Simulation summary

r2SCAN predicts that the (10-10) surface plane of Y<sub>3</sub>CuAl<sub>5</sub> in P-62m, hexagonal (film thickness 12.0 Å) has an electron work function of 3.4 eV.
r2SCAN+rVV10 predicts that a calcium-on-rubidium substitution (Ca<sub>Rb</sub>) in RbGaCr<sub>2</sub>O<sub>8</sub> in C2/m, monoclinic (1 in every 4 substituted) has a total magnetization of the cell of 1 Bohr magnetons and a largest single-site spin moment (m<sub>max</sub>) of 0.369 Bohr magnetons.
BLYP predicts that the (1 1 0) surface plane of RuIr<sub>2</sub>Co in P4/mmm, tetragonal (film thickness 7.5 Å) (remark: doubtful: it includes the strain energy of another functional's geometry) has an E<sub>surf</sub> of 2.3 J/m².
HSE12s gives the (001) surface of VAu8 in I4/mmm (8.0 Å film) (remark: not the ground state) a N(E) within ~0.2 eV of E<sub>F</sub> of 0.313 states/eV per atom, a spin polarisation of the electronic states near the Fermi level of -4.78 % and a largest single-site spin moment (m<sub>max</sub>) of 2.806 Bohr magnetons.
PBEsol gives a gallium-on-silicon substitution (Ga<sub>Si</sub>) in SiBi<sub>3</sub>S<sub>6</sub> in Cmc2<sub>1</sub>, orthorhombic (1 in every 4 substituted) a N(E) within ~0.4 eV of E<sub>F</sub> of 0.312 states/eV per atom.
BEEF-vdW gives an aluminum-on-indium substitution (Al<sub>In</sub>) (14-fold site) in LaY<sub>2</sub>In<sub>3</sub> in P4/mmm, tetragonal (1 in every 12 substituted) a N(E) within ~0.4 eV of E<sub>F</sub> of 0.676 states/eV per atom.
r2SCAN gives an iron-on-tin substitution (Fe<sub>Sn</sub>) in Cu<sub>3</sub>Sn in P6<sub>3</sub>/mmc, hexagonal (1 in every 6 substituted) an a-axis length of 5.412 angstrom, a lattice parameter c of 4.310 angstrom, a ⟨d<sub>NN</sub>⟩ (dopant site, 12-fold coordination) of 2.625 angstrom and a lattice volume change on a per-atom basis of -2.731 %.
r2SCAN gives PtNi<sub>3</sub>Si<sub>5</sub> in P3m1, trigonal an a-axis length of 3.744 angstrom and a lattice parameter c of 9.892 angstrom.